{"formula": "Y2Zn2Al", "case": "(100)-oriented film, ≈10-Å-thick layer with the outermost Y substituted by La, indices in the ordered crystal's lattice basis", "xc": "DFT-PBEsol", "nearest-neighbor distance averaged over all atoms [Å]": 2.739, "thickness between the outermost atoms [Å]": 9.393, "nearest-neighbour distance from a substitution site to the rest of the slab [Å]": 3.062}
{"formula": "Ti6MoCu", "sg": "I4/mmm", "case": "(100) surface, 8.6 Å film", "xc": "DFT-r2SCAN", "nearest-neighbor distance averaged over all atoms [Å]": 2.608, "slab thickness between the outermost nuclei [Å]": 6.333, "shortest interatomic distance [Å]": 2.501}
{"formula": "orthorhombic TaFeSi", "sg": "Pnma", "case": "(100)-oriented surface, 9.2 Å slab", "xc": "DFT-r2SCAN", "nearest-neighbor distance averaged over all atoms [Å]": 2.411, "slab thickness between the outermost nuclei [Å]": 9.080, "shortest interatomic distance [Å]": 2.273}
{"formula": "tetragonal ZrNbN", "sg": "P4/nmm", "case": "(110)-oriented surface, 9.3 Å slab", "xc": "DFT-r2SCAN", "nearest-neighbor distance averaged over all atoms [Å]": 2.175, "slab thickness between the outermost nuclei [Å]": 7.193, "shortest interatomic distance [Å]": 2.123}
{"formula": "tetragonal Tl2CdGeSe4", "sg": "I-42m", "case": "(001)-oriented surface, 13.4 Å slab", "xc": "DFT-r2SCAN", "nearest-neighbor distance averaged over all atoms [Å]": 2.632, "slab thickness between the outermost nuclei [Å]": 13.07, "shortest interatomic distance [Å]": 2.330}
{"formula": "orthorhombic SrPtCuAl5", "sg": "Imm2", "case": "(010)-oriented surface, 10.9 Å slab", "xc": "DFT-r2SCAN", "nearest-neighbor distance averaged over all atoms [Å]": 2.543, "slab thickness between the outermost nuclei [Å]": 9.799, "shortest interatomic distance [Å]": 2.323}
{"formula": "cubic IrNiCuAl", "sg": "F-43m", "case": "(110)-oriented surface, 4.1 Å slab", "xc": "DFT-r2SCAN", "nearest-neighbor distance averaged over all atoms [Å]": 2.467, "slab thickness between the outermost nuclei [Å]": 2.376, "shortest interatomic distance [Å]": 2.435}
{"formula": "cubic HfIrSn", "sg": "F-43m", "case": "(110)-oriented surface, 11.1 Å slab", "xc": "DFT-r2SCAN", "nearest-neighbor distance averaged over all atoms [Å]": 2.658, "slab thickness between the outermost nuclei [Å]": 9.113, "shortest interatomic distance [Å]": 2.590}
{"formula": "Cr8Ru5", "case": "(10-11)-oriented film, thickness of about 8 Å, with substitution of the outermost Cr by Mo", "xc": "DFT-PBEsol", "nearest-neighbor distance averaged over all atoms [Å]": 2.366, "thickness between the outermost atoms [Å]": 7.317, "nearest-neighbour distance from a substitution site to the rest of the slab [Å]": 2.416}
{"formula": "trigonal HgZn2Se2Te", "sg": "P3m1", "case": "(11-20)-oriented surface, 4.2 Å slab", "xc": "DFT-HSE06", "nearest-neighbor distance averaged over all atoms [Å]": 2.460, "slab thickness between the outermost nuclei [Å]": 2.766, "shortest interatomic distance [Å]": 2.387}
{"formula": "tetragonal NbMo", "sg": "P4/nmm", "case": "(100)-oriented surface, 9.0 Å slab", "xc": "DFT-r2SCAN", "nearest-neighbor distance averaged over all atoms [Å]": 2.680, "slab thickness between the outermost nuclei [Å]": 6.837, "shortest interatomic distance [Å]": 2.650}
{"formula": "MnSnSe4", "sg": "P2/m", "case": "sheet, 3 layers", "xc": "r2SCAN+rVV10", "nearest-neighbor distance averaged over all atoms [Å]": 2.547, "thickness between the outermost atoms [Å]": 15.31, "average interlayer distance d [Å]": 6.133}
{"formula": "monoclinic ZrO2", "sg": "C2/m", "case": "(001)-oriented surface, 13.0 Å slab", "xc": "DFT-HSE06", "nearest-neighbor distance averaged over all atoms [Å]": 1.999, "slab thickness between the outermost nuclei [Å]": 11.97, "shortest interatomic distance [Å]": 1.949}
{"formula": "La2NiSn4", "sg": "Amm2", "case": "(010) surface, 4.5 Å film", "xc": "DFT-PBEsol", "nearest-neighbor distance averaged over all atoms [Å]": 2.771, "slab thickness between the outermost nuclei [Å]": 3.351, "shortest interatomic distance [Å]": 2.542}
{"formula": "monoclinic Ca2LaSbO6", "sg": "P21/c", "case": "(001)-oriented surface, 16.5 Å slab", "xc": "DFT-HSE06", "nearest-neighbor distance averaged over all atoms [Å]": 2.077, "slab thickness between the outermost nuclei [Å]": 15.75, "shortest interatomic distance [Å]": 1.911}
{"formula": "CoAuSn4", "case": "(10-10) film, about 8 Å thick ({211} on the underlying cubic axes), with Bi for the outermost Sn", "xc": "DFT-PBEsol", "nearest-neighbor distance averaged over all atoms [Å]": 2.619, "thickness between the outermost atoms [Å]": 6.910, "nearest-neighbour distance from a substitution site to the rest of the slab [Å]": 2.715}
{"formula": "Mg2NbIr", "sg": "F-43m", "case": "(110) surface, 4.5 Å film", "xc": "DFT-r2SCAN", "nearest-neighbor distance averaged over all atoms [Å]": 2.595, "slab thickness between the outermost nuclei [Å]": 4.050, "shortest interatomic distance [Å]": 2.479}
{"formula": "orthorhombic Sr2ZnPAs", "sg": "Cmc21", "case": "(100)-oriented surface, 8.4 Å slab", "xc": "DFT-PBEsol", "nearest-neighbor distance averaged over all atoms [Å]": 2.597, "slab thickness between the outermost nuclei [Å]": 6.629, "shortest interatomic distance [Å]": 2.303}
{"formula": "monoclinic In2GaP2As", "sg": "Cm", "case": "(010)-oriented surface, 10.2 Å slab", "xc": "DFT-HSE06", "nearest-neighbor distance averaged over all atoms [Å]": 2.437, "slab thickness between the outermost nuclei [Å]": 8.897, "shortest interatomic distance [Å]": 2.319}
{"formula": "monoclinic Cu2CdGeS3Se", "sg": "Cm", "case": "(010)-oriented surface, 3.9 Å slab", "xc": "DFT-HSE06", "nearest-neighbor distance averaged over all atoms [Å]": 2.258, "slab thickness between the outermost nuclei [Å]": 3.634, "shortest interatomic distance [Å]": 2.198}
{"formula": "Co2AsTe2", "sg": "P63/mmc", "case": "sheet, 1 layer", "xc": "r2SCAN+D3(BJ)", "nearest-neighbor distance averaged over all atoms [Å]": 2.451, "thickness between the outermost atoms [Å]": 5.314, "cell length a [Å]": 3.589}
{"formula": "orthorhombic In5AsSb4", "sg": "Imm2", "case": "(100)-oriented surface, 9.1 Å slab", "xc": "DFT-r2SCAN", "nearest-neighbor distance averaged over all atoms [Å]": 2.749, "slab thickness between the outermost nuclei [Å]": 7.588, "shortest interatomic distance [Å]": 2.622}
{"formula": "rhombohedral Pt3PdS8", "sg": "R-3m", "case": "nanosheet, 1L", "xc": "HSE06+D3", "nearest-neighbor distance averaged over all atoms [Å]": 2.369, "thickness between the outermost atoms [Å]": 2.467, "cell length a [Å]": 7.010}
{"formula": "tetragonal BaCu2Sb2", "sg": "P4/nmm", "case": "(100)-oriented surface, 6.9 Å slab", "xc": "DFT-r2SCAN", "nearest-neighbor distance averaged over all atoms [Å]": 2.794, "slab thickness between the outermost nuclei [Å]": 4.909, "shortest interatomic distance [Å]": 2.566}